{"formula": "interstitial F at the (011) twin boundary in C54 TiSi2", "case": "most stable site, one solute atom per 1.13 nm², with a the shortest axis and c the longest", "xc": "r2SCAN", "r_min(F–Si) measured from the solute [Å]": 1.81, "r_min(F–Ti) measured from the solute [Å]": 2.02, "Bader charge of the F solute [e]": -0.95, "Voronoi atomic volume of segregated F [Å^3]": 11.4}
{"formula": "interstitial F at the coincidence interface of tetragonal MoSi2(110) with β-Si3N4(0001)", "case": "most stable site, one solute atom per 0.53 nm², matched at 3:1 surface cells, rotated by 29.9°, Si3N4 strained by 3.1% and 2.8%", "xc": "r2SCAN", "remark": "an idealized interface, with no sites tried inside the Si3N4", "r_min(F–Si) measured from the solute [Å]": 1.65, "r_min(F–Mo) measured from the solute [Å]": 2.01, "Bader charge of the F solute [e]": -0.88, "Voronoi atomic volume of segregated F [Å^3]": 12.5}